At the r2SCAN meta-GGA level, MnReGa2Si2 (Imma, No. 74) shows a m_e* of 0.77 m_e. According to DFT (PBEsol), KTlSe3 (Cmc21, No. 36) (remark: doubtful: the gap is so narrow that the bands may be inverted) has a m_e* of 0.19 m_e. At the vdW-DF3-opt2 level, BaCaGe4O10 (P1, No. 1) shows a m_e* of 0.33 m_e. According to DFT (PBEsol), YSc2Ga2N5 (R-3m, No. 166) has a m_e* of 0.39 m_e. At the DFT (PBEsol) level, Li2TlBiI4Br2 (P1, No. 1) (remark: doubtful) shows a m_e* of 0.53 m_e. At the DFT (PBEsol) level, Ba2AuP (Fm-3m, No. 225) shows a m_e* of 0.13 m_e. According to WC, TiSiO4 (titanium orthosilicate) (Cmmm, No. 65) has a m_e* of 0.80 m_e. According to v2-sregTM, Na2TeBr4I2 (C2/m, No. 12) has a m_e* of 0.78 m_e. At the LAK level, CeSnO4 (P4/nmm, No. 129) (SL with (m, n) = (2, 2)) shows a m_e* of 0.35 m_e. According to mBJ, Na2SrMgBi2 (P-4m2, No. 115) has a m_e* of 0.12 m_e. At the DFT (PBEsol) level, Mg2ZnSe2Te (I-4m2, No. 119) shows a m_e* of 0.15 m_e. According to SCAN+rVV10, KAgZrF6 (P312, No. 149) has a m_e* of 0.71 m_e. At the r2SCAN+rVV10 level, Sr2CdI6 (C2/m, No. 12) shows a m_e* of 0.41 m_e. At the r2SCAN meta-GGA level, Pb2Zn2S3Se (R3m, No. 160) shows a m_e* of 0.80 m_e. According to v2-sregTM, LiAl3As2Se2 (P-4m2, No. 115) has a m_e* of 0.37 m_e. According to DFT-LDA, CsRhTe2 (R-3m) has a m_e* of 0.18 m_e.